{"compound": "gas-phase reaction BiH2(SH) → BiH + H2S", "method": "ωB97M-V//PBE0-D3(BJ)", "remark": "not checked against measurements; spin-orbit coupling is treated only roughly", "molar enthalpy of reaction, Δ_rH_m, at 298 K [kJ mol⁻¹]": 47.3, "reaction Gibbs free energy at 298 K and 1 bar [kJ mol⁻¹]": 13, "reaction Gibbs free energy at 500 K and 1 bar [kJ mol⁻¹]": -11, "reaction Gibbs free energy at 700 K and 1 bar [kJ mol⁻¹]": -34}